Calculated properties

Hf2ZrCN2 (Pm) was studied in PW91 (remark: doubtful: it includes the strain energy of another functional's geometry), where its formation energy referenced to the P2/m phases of Hf₂ZrN₃ and Hf₂ZrC₃ equals -38.55 meV/atom.